First-principles data

Q: What does PBEsol on r2SCAN+rVV10 geometries give for anatase TiO2 with 2 Er for Ti and 1 O vacancy in 16 formula units (lowest arrangement found, stress-free, space group P1, the ideal anatase cell's axes a ≤ b) (remark: not checked against measurements; the anatase cell is probably only metastable)?
A: The mean Born effective charge of Er along a is 3.87 e, the mean Born effective charge of Er along b is 4.28 e, the mean Born effective charge of Er along c is 4.35 e, the mean Born effective charge of Ti along a is 5.89 e, the mean Born effective charge of Ti along b is 6.25 e and the mean Born effective charge of Ti along c is 5.37 e.